CCSD(T)//ωB97X-D3(BJ) run on dissociative ionization of gas-phase ReO3H by electron impact to give ReO2H⁺ + O + 2e⁻ (remark: not checked against measurements; some of this molecule's thresholds have a large triples correction) finished: thermodynamic energy threshold E_thr at 0 K = 16.02 eV
PBE0-D3(BJ)//ωB97X-D3(BJ) run on electron-impact dissociative attachment of ZrF4(C2H4) gas forming ZrF3(C2H4) and F⁻ (remark: not checked against measurements) finished: thermodynamic energy threshold E_thr at 0 K = 2.49 eV
ωB97M-V//ωB97X-D3(BJ) run on gas-phase dissociative electron attachment e⁻ + InMe(SiH3) → InMe⁻ + SiH3 (remark: not checked against measurements) finished: thermodynamic energy threshold E_thr at 0 K = 1.03 eV
PBE0-D3(BJ)//ωB97X-D3(BJ) run on gas-phase ion-pair formation e⁻ + SnH2(py) → SnH2⁻ + pyridine⁺ + e⁻, py: pyridine (remark: not checked against measurements) finished: thermodynamic energy threshold E_thr at 0 K = 8.66 eV